Simulation summary

tellurium, (0001) slab, approximately 14 Å thick, with S on the outermost Te sites
functional: GGA-PBEsol
average distance from each atom to its closest neighbor: 2.581 Å
distance between the outermost atomic planes: 10.36 Å
distance from a substituted site to the nearest host atom in the film: 2.342 Å

Mo$_{2}$S$_{3}$Te (P1), P dopant on a Te site (P$_{\mathrm{Te}}$) (site 1 of 2), substitution level 1/4
functional: rev-vdW-DF2
calculated largest gap near E$_{F}$: 0.326 eV
calculated highest occupied to lowest unoccupied eigenvalue gap: 0.000 eV

LiPS$_{3}$ (C2/m), (110) surface, thickness t = 16.9 Å
functional: vdW-DF2
EA: 4.44 eV

CrLiSSe (R3m), neutral vacant S site (Va$_{\mathrm{S}}$), 28-atom cell, chemical potentials of the pure elements
functional: MACE-MPA-0 (machine-learned potential)
E$_{f}$: 2.65 eV

cubic aluminium fluoride, neutral native F interstitial (F$_{\mathrm{i}}$), calculated in a cell of 32 atoms
functional: r²SCAN
largest on-site spin moment: 0.732 Bohr magnetons

BiSbSeTe$_{2}$ (P2/m), atomically thin sheet, 2 monolayers
functional: rev-vdW-DF2
ionisation energy: 5.16 eV

AgLi$_{2}$P (P6$_{3}$/mmc), Cd dopant on a Li site (Cd$_{\mathrm{Li}}$), 6.25% Cd substitution
functional: r²SCAN
D(E) averaged from about 0.4 eV below to about 0.4 eV above E$_{F}$: 0.082 states/eV per atom

Nb$_{2}$W$_{2}$AsP$_{3}$ (Fmm2), neutral vacant W site (Va$_{\mathrm{W}}$), 24-atom cell, chemical potentials of the pure elements
functional: r²SCAN+SOC
remark: doubtful: it includes the strain energy of another functional's geometry
E$_{f}$: 1.20 eV

B2 ZnY
functional: GGA-PBE
D(E) averaged from about 0.4 eV below to about 0.4 eV above E$_{F}$: 0.918 states/eV per atom
direction-averaged Drude plasma frequency: 4.152 eV
(ρλ)_avg over directions: 10.62 10⁻¹⁶ Ω m²

Bi$_{2}$NiPtY$_{2}$ (R3m), Au dopant on a Ni site (Au$_{\mathrm{Ni}}$), substitution level 1/4
functional: r²SCAN
remark: doubtful: it includes the strain energy of another functional's geometry
ΔE$_{sub}$: 0.09 eV

Cd$_{2}$SSe (P3m1), (11$\bar{2}$0) surface, thickness t = 6.3 Å
functional: GGA-PBEsol
γ$_{surf}$: 0.37 J/m²

PtTe (R$\bar{3}$m), neutral O interstitial (O$_{\mathrm{i}}$), calculated in a cell of 28 atoms
functional: r²SCAN+rVV10
D(E) averaged from about 0.4 eV below to about 0.4 eV above E$_{F}$: 0.412 states/eV per atom

BiAg$_{3}$Se$_{3}$ (R3c)
functional: GGA-PBE
density: 7.097 g/cm3
average distance from each atom to its closest neighbor: 2.615 Å
unit-cell parameter a: 11.95 Å
lattice parameter c: 8.743 Å
average distance d$_{avg}$ from Bi to the 3 nearest atoms: 2.760 Å

Lu$_{2}$YF$_{9}$ (P$\bar{3}$m1)
functional: GGA-PBEsol
unit-cell parameter a: 3.844 Å
lattice parameter c: 12.73 Å

In$_{4}$AuAg$_{3}$N$_{4}$I$_{4}$ (C2)
functional: PET-MAD-S 1.6 (machine-learned potential)
B$_{0}$: 55 GPa

fluorite-type strontium fluoride, (110) surface, thickness t = 6.1 Å
functional: r²SCAN
EA: 0.55 eV